DFT-LDA gives NbPBr (P-6m2) (remark: doubtful) a density of states within about 0.2 eV of the Fermi level of 0.390 states/eV per atom.

r2SCAN meta-GGA gives InGaNAs (P3m1) (+2.4% uniaxial strain along [11-20]) a density of states within about 0.2 eV of the Fermi level of 0.112 states/eV per atom.

PBE+D3(BJ) predicts that NbWSSe3 (P3m1) ((0001) in-plane biaxial strain of +1%, no out-of-plane cell relaxation) has a density of states within about 0.2 eV of the Fermi level of 0.455 states/eV per atom.

DFT (PBEsol) predicts that TaC (P63/mmc) (wurtzite input cell) has a density of states within about 0.2 eV of the Fermi level of 0.412 states/eV per atom, a mean Fermi velocity of 6.395 10⁵ m/s and an energy relative to the rocksalt structure of 228.6 meV/atom.

DFT-LDA predicts that LaYTe6 (Amm2) (-1% (001) biaxial strain) has a density of states within about 0.2 eV of the Fermi level of 0.248 states/eV per atom, an energy relative to the unstrained cell of 2.634 meV/atom and a mean in-plane stress, positive in tension of -1.638 GPa.

r2SCAN meta-GGA predicts that LuAg2RuO4 (C2/m) has a density of states within about 0.2 eV of the Fermi level of 0.248 states/eV per atom, a spin polarisation near the Fermi level of -99.69 % and a largest spin moment on one atom of 0.826 μB.

vdW-DF-cx predicts that PbSiCSn (Pmm2) has a density of states within about 0.2 eV of the Fermi level of 0.286 states/eV per atom and a mean Fermi velocity of 8.693 10⁵ m/s.

DFT (PBE) gives MgLi2Sn (Fm-3m) a density of states within about 0.2 eV of the Fermi level of 0.233 states/eV per atom and a mean Fermi velocity of 8.035 10⁵ m/s.

vdW-DF-cx predicts that Hf3ZrC2N2 (Pm) (-0.5% uniaxial strain along [001]) has a density of states within about 0.2 eV of the Fermi level of 0.244 states/eV per atom.

DFT-LDA gives Ru3Ni (Pmmm) (+1% (001) biaxial strain) a density of states within about 0.2 eV of the Fermi level of 1.206 states/eV per atom and a mean Fermi velocity of 3.787 10⁵ m/s.

r2SCAN meta-GGA gives WMoFeB2 (Cmmm) a density of states within about 0.2 eV of the Fermi level of 0.422 states/eV per atom, a spin polarisation near the Fermi level of 9.99 % and a largest spin moment on one atom of 2.376 μB.

revPBE+D3(BJ) gives hcp Ag (P63/mmc) ((0001) in-plane biaxial strain of -3%, no out-of-plane cell relaxation) (remark: doubtful) a density of states within about 0.2 eV of the Fermi level of 0.278 states/eV per atom and an energy relative to the unstrained cell of 29.30 meV/atom.

WC gives Fe3Al (Fm-3m) (remark: doubtful: the average over energy may be far from the value at the Fermi level itself, and can even change the other way) a density of states within about 0.2 eV of the Fermi level of 0.911 states/eV per atom and a spin polarisation near the Fermi level of -31.77 %.

DFT (PBEsol) predicts that Sr2NbZrO6 (P4/mmm) has a density of states within about 0.2 eV of the Fermi level of 0.212 states/eV per atom.

r2SCAN meta-GGA predicts that PbTiCSn (Pmm2) (external pressure of 3 GPa) has a density of states within about 0.2 eV of the Fermi level of 0.518 states/eV per atom.

DFT (PBE) gives Ir2ZnC2 (I4/mmm) a density of states within about 0.2 eV of the Fermi level of 0.235 states/eV per atom.

DFT-LDA predicts that Sc2VN3 (P-3m1) has a density of states within about 0.2 eV of the Fermi level of 0.270 states/eV per atom.

DFT (PBE) gives MnSnNSb (P3m1) (remark: doubtful) a density of states within about 0.2 eV of the Fermi level of 0.309 states/eV per atom and a spin polarisation near the Fermi level of 22.27 %.

r2SCAN meta-GGA predicts that MnCoPd3Ni3 (P-4m2) has a density of states within about 0.2 eV of the Fermi level of 0.863 states/eV per atom, a spin polarisation near the Fermi level of -69.34 % and a largest spin moment on one atom of 4.056 μB.

DFT (PBEsol) predicts that Th2SbN2 (I4/mmm) has a density of states within about 0.2 eV of the Fermi level of 0.205 states/eV per atom.

rev-vdW-DF2 predicts that Pt3AlPb2I2 (Imm2) has a density of states within about 0.2 eV of the Fermi level of 0.391 states/eV per atom.

DFT (PBE) predicts that Fe5Pd (P-3m1) has a density of states within about 0.2 eV of the Fermi level of 1.011 states/eV per atom, a spin polarisation near the Fermi level of -62.57 % and a largest spin moment on one atom of 2.804 μB.

DFT-LDA gives Pb2ZnSeTe2 (I4mm) (in the Pb2CdSeTe2 lattice) (remark: doubtful) a density of states within about 0.2 eV of the Fermi level of 0.109 states/eV per atom.

rVV10 gives Ti2PtPdSi4 (Pm) (-3.6% (100) biaxial strain) a density of states within about 0.2 eV of the Fermi level of 0.572 states/eV per atom, an energy relative to the unstrained cell of 12.06 meV/atom and a mean in-plane stress, positive in tension of -3.121 GPa.